Calculated properties

Ni at the Ir(111)/TaN(0001) coincidence interface with Ta-terminated WC-type TaN, most stable site, solute coverage 1 atom per 1.02 nm², 16:13 coincidence cell, 13.9° rotation, TaN strained 2.7% and 2.7%
functional: DFT-r2SCAN
remark: an idealized interface, with no sites tried inside the TaN
nearest Ta neighbour distance from the Ni solute: 2.46 Å
nearest Ir neighbour distance from the Ni solute: 2.57 Å
Bader charge of the Ni solute: 0.07 e
m_Hirshfeld of the Ni solute: 0.00 μB
volume of the Voronoi polyhedron around the Ni solute: 14.0 Å³